Ca5Rh2 (C2/c), (100) surface, ending in Ca over Rh by r2SCAN meta-GGA => specific surface energy 0.6 J/m2
wurtzite AlP (P63mc), (21-30) surface, ending in AlP over AlP by r2SCAN meta-GGA => specific surface energy 1.0 J/m2
SrGeS3 (C2/m), (100) surface, ending in Sr over 2 S by r2SCAN+rVV10 => specific surface energy 0.4 J/m2
BaAg2GeS4 (I-42m), (100) surface, ending in 2 S over BaAg2Ge by r2SCAN meta-GGA => specific surface energy 0.3 J/m2
BaIrO3 (C2/c), (010) surface, ending in half a plane of Ba2Ir2 over O by r2SCAN meta-GGA => specific surface energy 0.8 J/m2
Br<sub>2</sub>Ga(100) slab (No. 52), top layer Ga, then half a plane of Br and 2 Br by r2SCAN+rVV10 => specific surface energy 0.2 J/m2
Al<sub>2</sub>Ba<sub>3</sub>P<sub>4</sub>(101) slab (No. 62), top layer 2 Ba, then Ba by r2SCAN+rVV10 => specific surface energy 0.7 J/m2
betaII-Li<sub>2</sub>MnO<sub>4</sub>Si(120) slab, top layer Li, then MnO, O and LiO by r2SCAN+U => specific surface energy 0.8 J/m2
Sc5SiSe4 (I4/m), (001) surface, ending in Sc5SiSe4 over Sc5SiSe4 by r2SCAN meta-GGA => specific surface energy 0.6 J/m2
HfN<sub>2</sub>Zn(100) slab (No. 141), top layer HfN2Zn, then HfN2Zn by r2SCAN meta-GGA => specific surface energy 1.3 J/m2
BaO<sub>5</sub>Y<sub>2</sub>Zn(011) slab (No. 62), top layer Zn, then O by r2SCAN meta-GGA => specific surface energy 1.1 J/m2
CuC<sub>2</sub>NH<sub>2</sub>Br(11-1) slab (No. 2), top layer Cu, then NH by r2SCAN+rVV10 => specific surface energy 0.2 J/m2